{"formula": "unsupported 6-cation-layer ZrO₂ (001) slab cleaved from the tetragonal P42/nmc phase", "case": "indexing cell 3.6 × 3.6 × 5.2 Å, biaxial strain: +3%, adsorbates: none, symmetry: constrained", "xc": "r2SCAN on r2SCAN+rVV10 geometries", "remark": "not checked against measurements", "total energy of the uncleaved crystal at matching strain relative to that of undeformed monoclinic bulk (space group P21/c) [meV per cation]": 170.8}
{"formula": "unsupported (100) nanosheet comprising 6 cationic layers of antipolar Pbca-HfO₂", "case": "+3% biaxially strained bare slab, indexed to a 10.0 × 5.2 × 5.0 Å cell", "xc": "LDA on r2SCAN+rVV10 geometries", "remark": "not checked against measurements", "total energy of the uncleaved crystal at matching strain relative to that of undeformed monoclinic bulk (space group P21/c) [meV per cation]": 145.1}
{"formula": "a free-standing (110) film of 6 cation layers cut from tetragonal (P42/nmc) Hf0.5Zr0.5O2", "case": "indexed on a 3.6 × 3.6 × 5.2 Å cell, Hf and Zr in alternate planes, at +1.5% biaxial strain, bare, held to its symmetry", "xc": "r2SCAN on r2SCAN+rVV10 geometries", "remark": "not checked against measurements", "total energy of the uncleaved crystal at matching strain relative to that of undeformed monoclinic bulk (space group P21/c) [meV per cation]": 125.6}